When Ru_Te in beta-TeO3 (1/8 substitution) is calculated with DFT-PBEsol, the total magnetization of the cell is 2.001 Bohr magnetons and the maximum local spin moment is 1.058 Bohr magnetons.